LDA predicts that In₂ZrF₆(010) [No. 12] (15.5-Å-thick slab) has a conduction band minimum below the vacuum level of 3.8 eV.
HSE12s predicts that the (11-20) surface of Nb4CuGaC2 [P-6m2] (6.2 Å film) (remark: doubtful: it includes the strain energy of another functional's geometry) has a γ_surf of 2.6 J/m^2.
HSE06 predicts that As(Al)⁰ (site 2 of 2) in ordered Ga₀.₄Al₀.₆As [No. 5] (supercell size: 40 atoms) has a calculated energy separation between the highest filled and lowest empty states of 0.909 eV.
r2SCAN+rVV10 predicts that TaW₂MoSe₈ [No. 187] has an a of 3.342 Å and a cell parameter along the c axis of 26.09 Å.
HSE06 gives In(Au) (8-fold site) in MgAu₆ [No. 123] (on 1 of 24 sublattice sites) an energy of substitution of -0.7 eV.
MS-PBEl predicts that neutral antisite vanadium on the Mn sublattice in V₆MnIn [No. 200] (32-atom supercell, referenced to the pure elements) (remark: doubtful: it includes the strain energy of another functional's geometry) has a formation energy of 0.2 eV.
r²SCAN predicts that YbPd₄Pt [No. 65] has a volume per atom of 18 A^3/atom.
HSE06 gives V(Al)⁰ (site 2 of 2) in LaFeAl₂O₆ [No. 146] (supercell size: 40 atoms) (remark: not the ground state) a calculated largest gap near EF of 1.676 eV, a calculated energy separation between the highest filled and lowest empty states of 1.676 eV, a total spin magnetic moment of the cell of 17 μB and a largest local magnetic moment (spin contribution) of 4.140 μB.
HSE12s+SOC predicts that PtAg₃ [No. 139] has a calculated band gap Eg of 0.0 eV.
r²SCAN predicts that FeRh₄Si₂(0001) [No. 166] (19.9-Å-thick slab) has a density of states within about 0.2 eV of the Fermi energy of 0.400 states/eV per atom, a spin polarization near the Fermi level of -23.66 % and a largest local magnetic moment (spin contribution) of 3.321 μB.
r²SCAN predicts that ordered Cs₀.₅Na₀.₅CdSb(112̄0) [No. 164] (7.3-Å-thick slab) has a mean NN distance of 3.058 Å, a slab thickness d between the centres of the outermost atoms of 5.529 Å and a shortest interatomic contact of 2.797 Å.
HISS predicts that the (010) surface of Sc4SbBi3 [P2/c] (8.3 Å film) has a density of states within about 0.2 eV of the Fermi energy of 0.091 states/eV per atom.
PBEsol predicts that Zr₃Ir₂NiZnAl₂(010) [No. 38] (6.1-Å-thick slab) has a γ_surf of 2.3 J/m^2.
PBEsol predicts that manganese aluminum(110) [No. 221] (10.3-Å-thick slab) has a γ_surf of 2.0 J/m^2.
PBEsol gives K₂TeI₂Br₂ [No. 69] a heat of formation of -1.1 eV per atom.
LDA predicts that Co(Cu) in NiCu₂Sn₄ [No. 166] (on 1 of 8 sublattice sites) has a density of states within about 0.4 eV of the Fermi energy of 0.440 states/eV per atom.
HISS predicts that Ba2CoN2 [C2/m] has a total magnetic moment per atom of 0.4 Bohr magnetons per atom.
AM05 gives V(Nb)⁰ in NbCo₄Al₅ [No. 123] (40-atom supercell, referenced to the pure elements) (remark: doubtful: it includes the strain energy of another functional's geometry) a formation energy of 2.0 eV.
PET-OMat-S (machine-learned potential) gives ordered In₀.₂₅Al₀.₇₅As₀.₂₅P₀.₇₅ [No. 25] a B0 of 72 GPa.
HSE06 gives Cᵢ⁰ in WCr₂PtN [No. 123] (supercell size: 40 atoms) a total spin magnetic moment of the cell of 0.000 μB and a largest local magnetic moment (spin contribution) of 2.348 μB.
LMBJ gives Al3BP3As [Pmm2] a calculated largest gap near EF of 1.372 eV and a calculated energy separation between the highest filled and lowest empty states of 1.372 eV.
r²SCAN gives Ga5Al2P4Sb3 [Cm] an a of 7.049 Å, a b lattice parameter of 4.070 Å and a cell parameter along the c axis of 23.50 Å.
PBEsol predicts that Te substituting for P in MgCuPI [Pmm2] (12.5% Te) has a density of states within about 0.4 eV of the Fermi energy of 0.424 states/eV per atom.
PET-OMat-S (machine-learned potential) predicts that V(Fe)⁰ in Fe₂Pt [No. 227] (24-atom host supercell, Pt-rich regime) has a formation energy of 0.4 eV.